Simulation summary

At the DFT-HSE06 level, Ba3Si6O12N2 (space group R-3) shows a computed Eg of 6.62 eV. When Ba3Si6O12N2 (P-3) is measured, the optical gap is 5.25 eV (powder, Tauc plot with exponent 1/2, diffuse reflectance).